Calculated properties

At the r2SCAN level, Al0.75Sc0.25N, layered hexagonal, buckling suppressed by constraint, cation-site dopants Ca (8.33%) and Ti (8.33%) (0 GPa, Al28Sc12Ti4Ca4N48 quasirandom supercell, single configuration) (remark: not checked against measurements) shows an energy relative to the wurtzite phase of 92.6 meV per formula unit. According to r2SCAN+rVV10, Mn_5/β-Si3N4(10-10), NH2 density 4.5 nm⁻², NH density 4.5 nm⁻² (energetically best mounded or standing shape) has a minimum Mn–Mn distance within the cluster of 2.58 Å, a shortest distance to a surface N atom of 2.17 Å, a cluster charge by Bader (QTAIM) partitioning of 0.07 e, a Hirshfeld-partitioned net spin moment on the supported cluster of 13.0 μB and a cluster–substrate binding energy excluding the relaxation of the detached cluster (positive = bound) of 2.62 eV. At the HSE06 (partly with r2SCAN force constants) + T-matrix level, B(i) in diamond cubic Si (net charge +1 e) (remark: not checked against measurements; from a small supercell, whose images affect the defect strongly) shows a lowest resonance frequency of phonon scattering from scattering phase shifts, sharp and broad resonances alike of 6.1 THz. At the r2SCAN with HSE06 band edges level, C(N) in GaAl7N8 (Cm, monoclinic) (ordered alloy, Wyckoff position 2a, neighbors: 3 Al + 1 Ga, mean distance 1.91 Å) (remark: a charge may not be stable; this method missed its lab check) shows a highest stable charge q of 3 e. At the r2SCAN level, V_O–Cl complex near the a-HfO2/a-SiO2 interface (depth in a-HfO2 = 5.5 Å, relative to interface 1) (remark: one site in one model; not checked against measurements) shows an energy released on binding a free Cl atom, with the defect in charge state +1 both before and after of 4.29 eV and an energy released on binding a free Cl atom, with the defect in charge state 0 both before and after of 3.81 eV. At the r2SCAN+rVV10 level, the band of the antisymmetric stretch of H bonded to Mo and Si (mixed with the symmetric stretch of H bonded to Mo and Si; 4 modes per cell) at the reacting site after the step Si2H6 → SiH3* + SiH3* on uncovered (110) face of molybdenum (1.1 nm² surface cell) (remark: not checked against measurements; the product may have lower forms) shows an infrared band strength per cell for out-of-plane polarisation of 3.6 km/mol. At the rev-vdW-DF2 level, CHCHCCHCHCHC_ad → CHCCHCHCHC_ad + CH_ad on NiSi(010) (Ni/Si-term., b < a < c) (remark: the barrier may be too low, as DFT didn't follow the whole path) shows a C···C distance in the TS, breaking bond of 2.23 Å, an abs(ν_imag) at the TS, rigid slab of 127 1/cm, a q_ads(TS), net Bader charge of -3.80 e and a change in forward activation energy on including zero-point energy of -0.08 eV. At the r2SCAN level, a Zn atom (bonded to 4 O at 1.93 to 2.09 Å) in amorphous phase of In-Ga-Zn-O with 3:1:1 cation stoichiometry (quenched structure 8, no defects) (remark: such values missed their lab check; a learned potential made the glass) shows a nuclear quadrupole coupling constant C_Q of ⁶⁷Zn of 29.7 MHz and an asymmetry parameter of the nuclear quadrupole interaction of 0.60. At the r2SCAN-D4//ωB97X-D3(BJ) level, the reactant complex of the gas-phase abstraction Cu(iPr-amd) + Cl → Cu(CH3CH(CH3)NC(CH2)NCH(CH3)CH3) + HCl (doublet; iPr-amd: N,N'-diisopropylacetamidinate) (remark: not checked against measurements) shows an enthalpy minus the summed enthalpies of the isolated reactants, all at 298 K of -378.4 kJ/mol. At the RPBE level, Mn_4 on bare CoSi2(111) terminated by a Si-Co-Si trilayer (most stable configuration found, no reaction with the surface) (remark: the same calculation in r2SCAN+rVV10 missed its lab check; the flat form isn't level) shows a binding energy per atom relative to isolated adatoms (positive = bound) of -0.46 eV, a binding energy per atom relative to free atoms (positive = bound) of 3.47 eV and an E_2 + E_2 − E_N (adsorbed clusters, N the total number of atoms) of 0.80 eV. According to ωB97X-D3(BJ), the gas-phase ligand exchange Pt(CH3)3Cp + BH3 → PtH(CH3)2Cp + BH2CH3 has a reaction entropy ΔS_r (298 K, 1 bar) of 23.7 J/(mol K). According to harmonic transition-state theory on RPBE//rev-vdW-DF2, the reaction Ru(Me-amd)2(CO)2* → Ru(Me-amd)2(CO)* + CO* on Ru(0001) precovered with 10.1 H per nm² (1.59 nm² cell, Me-amd: N,N'-dimethylacetamidinate) (remark: the search may have missed a lower arrangement of the layer; may be too fast, as any rise to the separated fragments isn't counted) has a log10 of the reactive sticking coefficient at 300 °C, neglecting site blocking by the layer of -20.8.